Simulation summary

We ran r2SCAN+D3(BJ) on Br substituting for S (site 9 of 9) in Sn4PtS9Se in Cm (11.1% Br) and found that its a-axis length is 22.36 Å, its unit-cell edge length b is 3.694 Å, its unit cell dimension c is 8.901 Å, its mean dopant–neighbour distance over the 3 closest atoms is 2.883 Å and its lattice volume change on a per-atom basis is 4.846 %.
We ran r2SCAN meta-GGA on Zr4GaC3 in P63/mmc and found that its a-axis length is 3.348 Å and its unit cell dimension c is 24.83 Å.
We ran r2SCAN meta-GGA on La at the Y position in Mg3Y3Ir2Zn in P31m (1 of 9 replaced) and found that its density of states within about 0.4 eV of the Fermi energy is 0.602 states/eV per atom.
We ran DFT (PBEsol) on P substituting for Si in stishovite (SiO2) in P42/mnm (1 in 8) (remark: doubtful) and found that its net spin magnetic moment per cell is 0.500 Bohr magnetons and its maximum spin magnetic moment on a single atom is 0.157 Bohr magnetons.
When the YHfN2(11-20) surface in R-3m (6.5 Å thick) is calculated with optB88-vdW (remark: doubtful: it includes the strain energy of another functional's geometry), the E_surf is 2.67 J m⁻².
When the Sc2AsTe(11-20) surface in P63/mmc (3.9 Å thick) is calculated with DFT (PBEsol), the calculated band gap is 0.00 eV.
When neutral interstitial Sb in B4P3Sb in Amm2 (pure-element reservoirs, 64-atom supercell) is calculated with r2SCAN+rVV10 (remark: doubtful: a label or description may not fit the structure that was computed), the formation energy is 7.12 eV.
When NbPd2 in Fmmm is calculated with HISS, the calculated band gap is 0.00 eV.
When the (100) surface of In5PAs4 in Imm2 (6.4 Å film) is calculated with r2SCAN meta-GGA, the electron affinity χ is 4.42 eV.
We ran PBEsol+DMFT on CoAu2AgIn in P3m1 and found that its largest local d moment surviving at long times in the paramagnet is 1.042 Bohr magnetons and its maximum instantaneous local moment of a d shell is 1.627 Bohr magnetons.
We ran vdW-DF3-opt2 on the Tl2ZrF6(10-10) surface in P-3m1 (21.0 Å thick) and found that its ionization energy is 7.58 eV.
When a (10-10) film of CaZnPb (about 12 Å thick, with Ga for the outermost Zn) is calculated with HSE06 hybrid DFT, the work function is 4.55 eV.